Calculated properties

monoclinic Ta2ZrC3 (010) in C2/c, 9.6 Å thin film | DFT (r2SCAN) | work function 3.2 eV
tetragonal NbSiSb (101) in P4/nmm, 13.3 Å thin film | DFT (r2SCAN) | E_surf 1.7 J/m2
tetragonal Ba4SbTe2Br in I4/mmm, neutral antisite Sb on the Te sublattice (Sb_Te), 40-atom cell, chemical potentials of the pure elements | SevenNet-0+D3(BJ) (machine-learned potential) | formation energy 1.8 eV
Sc4RuZnGa2 in R-3m, Ir substituting for Ru, 1 in 4 | DFT (r2SCAN) | cell length a 4.664 Å | cell parameter along the c axis 22.80 Å | average distance from the dopant site to its 8 nearest neighbors 2.821 Å | change in cell volume per atom 0.141 %